Q: What does PBE+D3(BJ) give for BrPTe (P$\bar{6}$m2)?
A: The density of states N(E) averaged over approximately E$_F$ ± 0.2 eV is 0.601 states/eV per atom.

Task: estimate the DFT (PBE) result for MoN$_2$Ru$_2$Zr (P4mm) (at p = 6 GPa).
Answer: density of states N(E) averaged over approximately E$_F$ ± 0.2 eV 0.765 states/eV per atom

Q: What does PBE+D3(BJ) give for MoReS$_2$Se$_2$ (Cm) ((100) in-plane biaxial strain of +2%)?
A: The density of states N(E) averaged over approximately E$_F$ ± 0.2 eV is 0.477 states/eV per atom, the E$_{strained}$ − E$_{unstrained}$ is 7.672 meV per atom and the mean in-plane normal stress in the tension-positive convention is 3.353 GPa.

Task: estimate the DFT (PBE) result for Hf2Zn (I4/mmm).
Answer: density of states N(E) averaged over approximately E$_F$ ± 0.2 eV 0.718 states/eV per atom and average Fermi velocity 3.947 10⁵ m/s